First-principles data

[DFT-r2SCAN] TaV7 in I4/mmm: lattice constant a = 4.276 Å, c lattice constant = 12.16 Å, crystallographic density D_x = 8.028 g cm⁻³, average distance from each atom to its closest neighbor = 2.598 Å, shortest V–X distance (X in the first shell) = 2.577 Å, distance from vanadium to the furthest atom in its first coordination sphere = 3.166 Å
[DFT-HSE06] IrAsF6 in R-3: heat of formation = -1.71 eV/atom